DFT results

Within GGA-PBEsol, the point defect Hg_{Al} in NbWAlC (P-3m1) (1 out of 8) is found to have a mean density of states in a window of roughly ±0.4 eV centred on EF of 0.420 states/eV per atom.
Within GGA-PBEsol, the neutral point defect V_{C} in Sc4GeC2Bi (P-6m2) (32-atom supercell) is found to have a mean density of states in a window of roughly ±0.4 eV centred on EF of 0.399 states/eV per atom.
Within WC, Ca substituting for Y (site 2 of 3) in Mg4Y5Zn (P4/mmm) (20% Ca) is found to have a mean density of states in a window of roughly ±0.4 eV centred on EF of 0.980 states/eV per atom.
Pd3Au3Ga2 (P-62m) was studied in EV93, where its mean density of states in a window of roughly ±0.4 eV centred on EF equals 0.386 states/eV per atom.
ScAuGa (Pnma) was studied in GGA-PBEsol, where its mean density of states in a window of roughly ±0.4 eV centred on EF equals 0.553 states/eV per atom.
Within MS-PBEl, BaSn2Ge (I-42m) is found to have a mean density of states in a window of roughly ±0.4 eV centred on EF of 0.485 states/eV per atom.
Zr substituting for Ti (site 2 of 3) in TiTaO4 (Cmm2) (1 in 6) was studied in GGA-PBEsol, where its mean density of states in a window of roughly ±0.4 eV centred on EF equals 0.471 states/eV per atom, its spin polarization around the Fermi energy equals 32.98 %, its cell spin magnetic moment equals 4.848 Bohr magnetons and its max. atomic spin moment ms equals 0.536 Bohr magnetons.
Within DFT-LDA, ZnIr2Sn2 (P-3m1) is found to have a mean density of states in a window of roughly ±0.4 eV centred on EF of 0.429 states/eV per atom.
Within r²SCAN, the point defect Al_{Zn} in LaAgZn2 (Fm-3m) (1 out of 16) is found to have a mean density of states in a window of roughly ±0.4 eV centred on EF of 0.428 states/eV per atom.
Na substituting for Cr in C11b Cr2Al (I4/mmm) (1 in 18) was studied in HSE, where its mean density of states in a window of roughly ±0.4 eV centred on EF equals 0.449 states/eV per atom.
Sc2Zn3In3 (Pmmm) was studied in HISS, where its mean density of states in a window of roughly ±0.4 eV centred on EF equals 0.364 states/eV per atom.
Within r2SCAN+D3(BJ)-ATM, the neutral point defect V_{In} (site 5 of 5) in Sr3ScIn12 (P4/mmm) (32-atom supercell) is found to have a mean density of states in a window of roughly ±0.4 eV centred on EF of 0.488 states/eV per atom.